Formula & Symmetry & System & Theory & Remark & Result \\
\hline
Mo$_2$S$_3$Se & P2/m & - & PBE+D3(BJ) & - & hole effective mass (harmonic mean over directions) 0.784 m_0 \\
Cd$_3$Mg$_3$S$_4$Se$_8$Zn$_6$ & Cm & - & PBEsol & - & hole effective mass (harmonic mean over directions) 0.381 m_0; excess enthalpy over a mechanical mixture of P3m1 MgCdZn$_2$S$_4$ and P3m1 MgCdZn$_2$Se$_4$ 2.604 meV per atom \\
NbSe2Br2 & P-1 & sheet, 2 layers & PBEsol & doubtful & hole effective mass (harmonic mean over directions) 3.379 m_0 \\
Hf$_2$S$_6$Ti & C2/m & isolated sheet, layer count 2 & GLLB-SC & - & hole effective mass (harmonic mean over directions) 0.271 m_0 \\
orthorhombic GeS & - & isolated sheet, layer count 4 & LDA & doubtful & hole effective mass (harmonic mean over directions) 2.320 m_0 \\
GeHfO$_8$SiZr & I-4 & - & LDA & - & hole effective mass (harmonic mean over directions) 1.504 m_0 \\
Ag$_2$In$_3$NaS$_6$ & C2/m & - & PBEsol & - & hole effective mass (harmonic mean over directions) 0.431 m_0; Hill shear modulus 26.49 GPa; Hill-averaged Young's modulus 70.48 GPa; maximum zone-centre vibrational frequency of the computational cell 280.8 cm-1; excess enthalpy over a mechanical mixture of R-3m NaInS$_2$ and R-3m AgInS$_2$ -0.208 meV per atom; Poisson's ratio (Voigt–Reuss–Hill average) 0.331 \\
B$_2$O$_7$SrY$_2$ & R32 & - & PBEsol & - & hole effective mass (harmonic mean over directions) 3.687 m_0 \\
BrGe$_2$P & Pmn2$_1$ & isolated sheet, number of layers: 1 & LDA & - & hole effective mass (harmonic mean over directions) 0.621 m_0 \\
BaO$_6$Sc$_2$Zr & Pmc2$_1$ & - & PBEsol & doubtful & hole effective mass (harmonic mean over directions) 1.566 m_0 \\
CaO$_6$SnSrTi & I-4 & - & PBEsol & doubtful & hole effective mass (harmonic mean over directions) 2.181 m_0 \\
Sb4SSe3Te2 & Cm & sheet, 2 layers & r2SCAN+rVV10 & doubtful & hole effective mass (harmonic mean over directions) 0.536 m_0 \\